First-principles data

crystal & system & theory & remark & absolute IR intensity A per cell (E-field perpendicular to the surface) [km/mol] \\
\hline
clean Si(001)-2×1 & band of the Si-H stretch of SiH bonded to C and two Si (one mode per cell) at the reacting site after the step SiH2Cl2(g) → SiHCl2* + H* (at the two atoms of one dimer (bare Si and bare C)), 2.4 nm² cell & PBEsol & not checked against measurements; the product may have lower forms & 8.5 \\
low-cristobalite SiO$_2$(101) (single-silanol coverage: 4.9 nm⁻²) & band of the Ru-C stretch of CH bonded to two C and Ru (mixed with the skeletal bend at Ru bonded to five C and two O; skeletal bend at CH bonded to two C and Ru; one mode per cell) at the reacting site after the step O-H* + Ru(EtCp)(dmpd) → O-Ru(EtCp)* + Hdmpd (dmpd = 2,4-dimethylpentadienyl), 1.6 nm² per periodic cell & r2SCAN+rVV10 & not checked against measurements; the product may have lower forms; less sure, as it couples to atoms that were held & 1.0 \\
β-Si$_3$N$_4$(0001) with 6.0 NH$_2$/nm² and 6.0 NH/nm² & band of the rock of CH2 bonded to C and Si (mixed with the rock of CH3 bonded to C; the higher in wavenumber of 2 such; one mode per cell) at the reacting site after the step N-H* + Si(nPr)Cl3 → N-Si(nPr)Cl2* + HCl, 1.5 nm² per periodic cell & rev-vdW-DF2 & not checked against measurements; the product may have lower forms & 0.2 \\
amorphous Al2O3 with 7.2 OH per nm² & band of the bend of OH bonded to two Al (the 4th highest in wavenumber of 6 such; one mode per cell), 1.1 nm² cell & r2SCAN+rVV10 & not checked against measurements; one small patch, and a learned potential made the glass & 62 \\
HfO$_2$(-111) (monoclinic, hydroxylated, terminal OH 2.3/nm², bridging OH 2.3/nm²) & band of the bend of OH bonded to two Hf (the 3rd highest in wavenumber of 5 such; one mode per cell) at the reacting site after the step (O)2HfCl2* + H2O → (O)2HfCl(OH)* + HCl (earlier: HfCl4 binds at O-H and loses Cl as HCl, then the grafted group loses Cl as HCl to another O-H), 1.3 nm² per periodic cell & r2SCAN+rVV10 & not checked against measurements; the product may have lower forms & 0.3 \\